Simulation summary

1. HfZr2N3 (Immm, #71): r2SCAN electric field gradient V_zz at Hf 6.08 ×10²¹ V/m², EFG asymmetry parameter η at the Hf site 0.34, absolute value of the nuclear quadrupole coupling constant of hafnium 495 MHz, position of the highest-frequency peak in the hafnium NQR spectrum 105 MHz, electric field gradient V_zz at Zr -1.54 ×10²¹ V/m², EFG asymmetry parameter η at the Zr site 0.39